Simulation summary

BEEF-vdW run on Ta2Hf3Se10 in C2/m, ultrathin sheet, 1 layer (remark: doubtful: it includes the strain energy of another functional's geometry) finished: formation energy per atom = -1.0 eV per atom